| Crystal | System | Method | Remark | Adatom adsorption energy vs. free atom, sign chosen so that positive means bound [eV] |
|---|---|---|---|---|
| single Pt adatom on bare C54-TiSi2(001) | including any reaction with the surface | RPBE | the same calculation in r2SCAN+rVV10 missed its lab check; it reacts with the surface, and a lower structure may well be missing; the thin slab distorts; the surface is metastable, as it has a lower form | 5.76 |